Simulation summary

* B2 YRh (space group Pm-3m), r2SCAN structure: LAK + Boltzmann transport with a constant mean free path (remark: not checked against measurements) relative resistivity change in a transverse magnetic field (orbital effect, averaged over three axes, B times mean free path of 100 T nm) 3.5 %, relative resistivity change in a transverse magnetic field (orbital effect, averaged over three axes, B times mean free path of 1000 T nm) 65 %, three-axis-averaged longitudinal orbital magnetoresistance at Bλ = 100 T·nm 0.30 %, three-axis-averaged longitudinal orbital magnetoresistance at Bλ = 1000 T·nm 3.8 %
* tetragonal LuNi4As2 (space group P4_2/mnm), structure optimized with r2SCAN: r2SCAN + spin-orbit coupling + Boltzmann transport with a constant mean free path (remark: not checked against measurements) relative resistivity change in a transverse magnetic field (orbital effect, averaged over three axes, B times mean free path of 100 T nm) 3.7 %, relative resistivity change in a transverse magnetic field (orbital effect, averaged over three axes, B times mean free path of 1000 T nm) 64 %, three-axis-averaged longitudinal orbital magnetoresistance at Bλ = 100 T·nm 1.3 %, three-axis-averaged longitudinal orbital magnetoresistance at Bλ = 1000 T·nm 16 %
* tetragonal BaMg2Pb2 (space group P4/nmm), structure optimized with r2SCAN: LAK + Boltzmann transport with a constant mean free path (remark: not checked against measurements) relative resistivity change in a transverse magnetic field (orbital effect, averaged over three axes, B times mean free path of 100 T nm) 2.8 %, relative resistivity change in a transverse magnetic field (orbital effect, averaged over three axes, B times mean free path of 1000 T nm) 130 %, three-axis-averaged longitudinal orbital magnetoresistance at Bλ = 100 T·nm 1.1 %, three-axis-averaged longitudinal orbital magnetoresistance at Bλ = 1000 T·nm 18 %
* hexagonal LaMg4Cu (space group P-62m), structure optimized with r2SCAN: PBEsol + Boltzmann transport with a constant mean free path (remark: not checked against measurements) relative resistivity change in a transverse magnetic field (orbital effect, averaged over three axes, B times mean free path of 100 T nm) 4.3 %, relative resistivity change in a transverse magnetic field (orbital effect, averaged over three axes, B times mean free path of 1000 T nm) 93 %, three-axis-averaged longitudinal orbital magnetoresistance at Bλ = 100 T·nm 2.5 %, three-axis-averaged longitudinal orbital magnetoresistance at Bλ = 1000 T·nm 37 %
* La6Pd13Zn4 (space group Im-3m), r2SCAN structure: PBEsol + Boltzmann transport with a constant mean free path (remark: not checked against measurements) relative resistivity change in a transverse magnetic field (orbital effect, averaged over three axes, B times mean free path of 100 T nm) 2.1 %, relative resistivity change in a transverse magnetic field (orbital effect, averaged over three axes, B times mean free path of 1000 T nm) 53 %, three-axis-averaged longitudinal orbital magnetoresistance at Bλ = 100 T·nm 2.3 %, three-axis-averaged longitudinal orbital magnetoresistance at Bλ = 1000 T·nm 39 %
* orthorhombic Y3Cu4Sn4 (space group Immm), relaxed using the r2SCAN functional, a the shortest axis and c the longest: LAK + Boltzmann transport with a constant mean free path (remark: not checked against measurements) relative resistivity change in a transverse magnetic field (orbital effect, averaged over three axes, B times mean free path of 100 T nm) 1.6 %, relative resistivity change in a transverse magnetic field (orbital effect, averaged over three axes, B times mean free path of 1000 T nm) 39 %, three-axis-averaged longitudinal orbital magnetoresistance at Bλ = 100 T·nm 0.47 %, three-axis-averaged longitudinal orbital magnetoresistance at Bλ = 1000 T·nm 9.7 %
* trigonal Li7Pb2 (space group P-3m1), structure optimized with r2SCAN: PBEsol + Boltzmann transport with a constant mean free path (remark: not checked against measurements) relative resistivity change in a transverse magnetic field (orbital effect, averaged over three axes, B times mean free path of 100 T nm) 1.7 %, relative resistivity change in a transverse magnetic field (orbital effect, averaged over three axes, B times mean free path of 1000 T nm) 49 %, three-axis-averaged longitudinal orbital magnetoresistance at Bλ = 100 T·nm 0.60 %, three-axis-averaged longitudinal orbital magnetoresistance at Bλ = 1000 T·nm 11 %
* BaZn2Sn2 (space group P4/nmm), r2SCAN structure: r2SCAN + Boltzmann transport with a constant mean free path (remark: not checked against measurements) relative resistivity change in a transverse magnetic field (orbital effect, averaged over three axes, B times mean free path of 100 T nm) 4.7 %, relative resistivity change in a transverse magnetic field (orbital effect, averaged over three axes, B times mean free path of 1000 T nm) 110 %, three-axis-averaged longitudinal orbital magnetoresistance at Bλ = 100 T·nm 2.4 %, three-axis-averaged longitudinal orbital magnetoresistance at Bλ = 1000 T·nm 19 %